{"compound": "free-standing Hf0.5Zr0.5O2 slab (parent phase: polar orthorhombic Pca21, orientation: (100), cation layers: 6)", "system": "polarization along c, alternating Hf and Zr planes, 2 O per 26 Å² cell on each surface replaced by 2 F each", "method": "r²SCAN on r²SCAN+rVV10 geometries", "remark": "not checked against measurements", "surface formation energy (mean of both faces, relative to the crystal and free HF and H2O at 0 K) [J m-2]": -1.24, "E_form referenced to monoclinic P21/c bulk and free molecular HF and H2O at 0 K [meV per cation]": -273.5, "total energy of the corresponding bulk phase relative to the bulk m-phase (P21/c) [meV per cation]": 54.6, "ΔE_rxn per O exchanged for 2 F (clean-slab reference, HF consumed, H2O formed, negative if favored) [eV]": -2.259, "vacuum level step across the film (positive-polarization side minus negative-polarization side) [eV]": -0.11}